Simulation summary

Compound & Symmetry & Theory & Remark & Energy of mixing from InN and BN in the P63mc structure [meV/atom] \\
\hline
InB5N6 & P31m & GGA-PBE & doubtful: it includes the strain energy of another functional's geometry & 297.3 \\